Simulation summary

| crystal | case | functional | remark | EB(In 3d) − ⟨EB(In 3d, defect-free film)⟩ [eV] |
|---|---|---|---|---|
| a-InGaZnO4 | In atom (with a share of the trapped electrons; neighbours O at 2.19, 2.33, 2.37 and 2.40 Å; nearest metal Zn at 2.68 Å; 2.04 Å from the defect) at an O vacancy holding one H (charge -1; as H on metal; the missing O was bonded to 1 In, 1 Ga and 2 Zn; nearest metals Ga at 2.0 Å, In at 2.1 Å, Zn at 2.3 Å, Zn at 2.4 Å and In at 3.6 Å) | r²SCAN ΔSCF | not checked against measurements; a learned potential made the glass; it may ionize in a larger cell; metals trap two of the electrons, and in HSE06 such forms are almost never as stable as charge +1; without the cell's charged background, about 0.2 eV higher per unit of positive charge | -0.40 |